First-principles data

| Formula | Symmetry | Case | Theory | Remark | Result |
|---|---|---|---|---|---|
| Cd2HgC3N6 | C2/m | - | hybrid DFT (HSE06) | - | mean distance from Cd to its 6 nearest neighbours 2.384 Å; mean distance from Hg to its 6 nearest neighbours 2.445 Å |
| (110)-oriented MgScZnIn surface | F-43m, cubic | thickness t = 12.0 Å | hybrid DFT (HSE06) | - | calculated band gap 0.0 eV |
| ordered SrNi2Ge0.5Si0.5 | P-3m1, trigonal | Si_{Ni}[0] center (next to 3 Ge and 3 Ni), 32-atom supercell, referenced to the pure elements | hybrid DFT (HSE06) | doubtful: it includes the strain energy of another functional's geometry | formation energy 0.0 eV |
| LiBaInCl6 | P312, trigonal | H_{i}[0] center, 27-atom supercell, referenced to the pure elements | DFT (PBEsol) | - | formation energy 1.5 eV |
| Sc3Mo4 | I4/mmm | (100) surface, 4.8 Å film | HISS | - | calculated band gap 0.0 eV |
| B20 NiSi | P213 | - | PBEsol+DMFT | - | largest lasting moment of a d shell in the paramagnet 0.039 μB; largest instantaneous moment of a d shell 0.964 μB |
| wolframite-type magnesium tungsten oxide | P2/c, monoclinic | Au_{Mg} center, 1 out of 4 | r²SCAN+rVV10 | - | net spin moment of the cell 1 μB; largest spin moment on one atom 0.515 μB |
| FePt6 | Immm | - | EAM (force field) | - | volume 14 Å³/atom |
| Ti2SbTe2 | R-3m | neutral Te vacancy, 35-atom cell, from the pure elements | rVV10 | - | formation energy 2.4 eV |
| (110)-oriented ordered Sn0.25Si0.25Ge0.5 surface | Imm2, orthorhombic | H-passivated thin film, t = 3.9 Å | vdW-DF | - | electron affinity 2.8 eV |
| Mg2Sc2Pd5Pt7 | I-42m, tetragonal | - | MACE-MPA-0 (machine-learned potential) | - | formation energy -0.8 eV/atom |
| SrMgAg | - | (100) thin film, thickness: approx. 9 Å, indexing: ordered cell | BLYP | - | calculated band gap 0.0 eV |
| Nb4AgSnC2 | P-6m2, hexagonal | - | r²SCAN+D3(BJ) | - | formation energy -0.4 eV/atom |
| Zr3Ta5C8 | C2/m, monoclinic | V_{Zr}[0] center (site 2 of 2), 48-atom supercell, referenced to the pure elements | PET-MAD-S 1.6 (machine-learned potential) | - | formation energy 6.4 eV |
| cadmium(II) oxide | - | (101) thin film, ~10 Å thick, outermost Cd replaced by Mg | HISS | - | calculated band gap 3.0 eV |
| PtCu2 | P-3m1 | (10-10) surface, 4.6 Å film | hybrid DFT (HSE06) | - | calculated band gap 0.0 eV |
| InGa3Al8As12 | Cm, monoclinic | - | PBEsol+D3(BJ) | doubtful: it includes the strain energy of another functional's geometry | energy of mixing from InAl2As3 and GaAl2As3 in the Imm2 structure 1.795 meV/atom |
| FePtNi | P4mm | neutral Fe-on-Pt antisite (next to 5 Ni and 8 Pt), 24-atom cell, from the pure elements | DFT (r2SCAN) | - | formation energy -0.3 eV |
| (11-20)-oriented Mn2Fe5Co surface | P3m1, trigonal | thickness t = 4.9 Å | DFT (PBEsol) | doubtful: the cells may differ in a second way, such as a distortion that only some of them made, so their differences needn't come from the stated change | surface energy 3.4 J/m2 |
| Mn2PtPd | Pmmm, orthorhombic | - | DFT (PBEsol) | not the ground state | formation energy -0.2 eV/atom |
| GaAlBN3 | P21, monoclinic | Ge_{B} center, 1 out of 6 | MS0 | - | net spin moment of the cell 1 μB; largest spin moment on one atom 0.145 μB |
| BaAgInP2 | C2/m, monoclinic | - | PET-OMat-S (machine-learned potential) | - | shear modulus (Hill average) 12.51 GPa; Young's modulus (Hill average) 34.08 GPa; Poisson's ratio (Hill average) 0.362; longitudinal speed of sound in a polycrystal 3.352 km/s; transverse speed of sound in a polycrystal 1.556 km/s; elastic Debye temperature 173.7 K |
| Zr3ZnP | Cmcm, orthorhombic | - | PET-OMAD-S (machine-learned potential) | - | volume 19 Å³/atom |
| MgYPd5AsP | P4mm, tetragonal | - | DFT (PBEsol) | - | bulk modulus 143 GPa |
| (010)-oriented Y2ScZr3N6 surface | C2/m, monoclinic | thickness t = 14.7 Å | HISS+SOC | - | calculated band gap 0.0 eV |
| Sc2BiSbTe6 | Cm | sheet, 1 layer | HSEsol | doubtful | electron affinity 4.3 eV |
| NiZnAl4 | Fddd | Sn substituting for Al, 1 in 16 | DFT (r2SCAN) | - | density of states within about 0.4 eV of the Fermi level 0.273 states/eV per atom |
| Pd2NiTe4 | C2/m, monoclinic | - | MS0 | doubtful: it includes the strain energy of another functional's geometry | formation energy -0.4 eV/atom |
| (100)-oriented Ag2In surface | Pnma, orthorhombic | thickness t = 11.9 Å | rev-vdW-DF2 | doubtful | density of states within about 0.2 eV of the Fermi level 0.362 states/eV per atom |
| Sc2Ni12P7 | P-6, hexagonal | V_{Sc}[0] center (18-fold site), 42-atom supercell, referenced to the pure elements | DFT (r2SCAN) | - | formation energy 3.7 eV |
| (010)-oriented MgTi4N5 surface | Immm, orthorhombic | thickness t = 8.4 Å | hybrid DFT (HSE06) | - | density of states within about 0.2 eV of the Fermi level 0.233 states/eV per atom |
| MgScZr | P4/nmm, tetragonal | - | OFR2 | - | density of states within about 0.4 eV of the Fermi level 0.968 states/eV per atom |